Computed values

hybrid DFT (HSE06) gives Mg substituting for Ti in corundum-type Ti2O3 (R-3c) (1 in 16) an electronic density of states near the Fermi level (within about 0.4 eV) of 0.025 states/eV per atom.

HSE12 predicts that NiIn2 (Fddd) has an electronic density of states near the Fermi level (within about 0.4 eV) of 0.311 states/eV per atom.

r2SCAN+rVV10 gives α-TiCr2 an electronic density of states near the Fermi level (within about 0.4 eV) of 0.578 states/eV per atom.

HSE06+D3(BJ) gives TaPtTe5 (Cmcm) an electronic density of states near the Fermi level (within about 0.4 eV) of 0.196 states/eV per atom.

DFT (r2SCAN) gives HfNiAl (P-62m) an electronic density of states near the Fermi level (within about 0.4 eV) of 0.418 states/eV per atom.

DFT (r2SCAN) gives a substitutional Hf impurity at the Ti site in L12 TiRh3 (1-in-8 replacement) an electronic density of states near the Fermi level (within about 0.4 eV) of 0.834 states/eV per atom.

DFT (r2SCAN) predicts that a neutral O vacancy in CuCr2O4 (Fd-3m) (periodic cell with 28 atoms) has an electronic density of states near the Fermi level (within about 0.4 eV) of 0.418 states/eV per atom, an electron spin polarization in an energy window around EF of 99.43 %, a total spin magnetic moment of the cell of 22 μB and a maximum spin magnetic moment on a single atom of 2.591 μB.

DFT (PBEsol) predicts that a substitutional As impurity at the Si site (site 4 of 4) in La2NiCuSi4 (C2) (1-in-16 replacement) has an electronic density of states near the Fermi level (within about 0.4 eV) of 0.313 states/eV per atom.

DFT (PBEsol) predicts that a neutral Nb vacancy in TiNbGe (P-62m) (periodic cell with 27 atoms) has an electronic density of states near the Fermi level (within about 0.4 eV) of 0.637 states/eV per atom.

DFT (r2SCAN) predicts that a substitutional Mn impurity at the Nb site (site 2 of 2) in Al4Nb3C6 (R-3m) (1-in-12 replacement) has an electronic density of states near the Fermi level (within about 0.4 eV) of 0.223 states/eV per atom, an electron spin polarization in an energy window around EF of 13.45 %, a total spin magnetic moment of the cell of 4.37 μB and a maximum spin magnetic moment on a single atom of 3.712 μB.

r2SCAN+rVV10 gives a substitutional Ti impurity at the Cr site in CrNi6Sn (P4/mmm) (1-in-4 replacement) an electronic density of states near the Fermi level (within about 0.4 eV) of 0.930 states/eV per atom, an electron spin polarization in an energy window around EF of 32.33 %, a total spin magnetic moment of the cell of 6.719 μB and a maximum spin magnetic moment on a single atom of 2.472 μB.

vdW-DF3-opt1 gives TaPt2SeS4Te (Cm) an electronic density of states near the Fermi level (within about 0.4 eV) of 0.284 states/eV per atom.

DFT (PBEsol) predicts that In substituting for Mg (12-fold site) in Mg9LaGa3 (P-1) (1 in 18) has an electronic density of states near the Fermi level (within about 0.4 eV) of 0.416 states/eV per atom.

GFN1-xTB (tight binding) predicts that a substitutional S impurity at the Se site in NiAs-type TiSe (1-in-18 replacement) has an electronic density of states near the Fermi level (within about 0.4 eV) of 3.757 states/eV per atom.

DFT (r2SCAN) predicts that a substitutional N impurity at the O site (next to 4 Eu) in Eu2Hf2O7 (Fd-3m) (1-in-28 replacement) has an electronic density of states near the Fermi level (within about 0.4 eV) of 0.247 states/eV per atom, an electron spin polarization in an energy window around EF of 98.34 %, a total spin magnetic moment of the cell of 47 μB and a maximum spin magnetic moment on a single atom of 6.074 μB.

hybrid DFT (HSE06) gives a substitutional Ga impurity at the In site in Cu2In (Fd-3m) (1-in-8 replacement) (remark: doubtful) an electronic density of states near the Fermi level (within about 0.4 eV) of 0.234 states/eV per atom.